First-principles data

compound	case	method	remark	result
a-InGaZnO (In:Ga:Zn = 1:4:1)	Ga atom (with a share of the trapped electrons; neighbours O at 1.85, 1.87 and 1.97 Å; nearest metal Ga at 2.42 Å; 1.68 Å from the defect) at an O vacancy holding one H (charge -1; as H on metal; the missing O was bonded to 3 Ga; nearest metals Ga at 1.6 Å, Ga at 1.7 Å, Ga at 2.1 Å, Ga at 3.4 Å and Ga at 3.5 Å)	DFT (r2SCAN)	such values missed their lab check; a learned potential made the glass; metals trap two of the electrons, and in HSE06 such forms are almost never as stable as charge +1; the sign means little, as η is near 1	quadrupole interaction constant C_Q of the ⁷¹Ga nucleus -21.1 MHz; quadrupolar asymmetry parameter ηQ 0.90
a-InGaZnO (In:Ga:Zn = 1:3:6)	Ga atom (bonded to 4 O; 3.06 Å from the defect) at an O vacancy holding two H (charge +2; as one H on metal and a hydroxyl; the missing O was bonded to 1 Ga and 3 Zn; nearest metals Ga at 1.6 Å, Zn at 2.1 Å, Zn at 2.1 Å, Zn at 2.6 Å and In at 3.4 Å)	LAK on r2SCAN geometries	such values missed their lab check; a learned potential made the glass	quadrupole interaction constant C_Q of the ⁷¹Ga nucleus -18.6 MHz
Ga-Zn-O in the amorphous phase (Ga:Zn at. ratio 5:1)	Ga atom (bonded to 4 O and 1 H; to 4 O without the defect; 1.71 Å from the defect) at interstitial H (charge -1; as H on metal; nearest metals Ga at 1.6 Å, Ga at 1.7 Å, Ga at 2.8 Å, Ga at 3.0 Å and Ga at 3.1 Å)	LAK on r2SCAN geometries	such values missed their lab check; a learned potential made the glass; usually not the lowest form at this charge	quadrupole interaction constant C_Q of the ⁷¹Ga nucleus 17.8 MHz
In-Ga-O in the amorphous phase (In:Ga at. ratio 3:1)	Ga atom (bonded to 5 O; 3.46 Å from the defect) at an O vacancy with one H 3.2 Å away (charge -1; as H on metal; the missing O was bonded to 4 In; the metals nearest to the vacant site are In at 1.8 Å, In at 1.8 Å, In at 2.4 Å, In at 3.8 Å and In at 3.8 Å)	DFT (r2SCAN)	such values missed their lab check; a learned potential made the glass; metals trap two of the electrons, and in HSE06 such forms are almost never as stable as charge +1	quadrupole interaction constant C_Q of the ⁷¹Ga nucleus 20.2 MHz; quadrupolar asymmetry parameter ηQ 0.31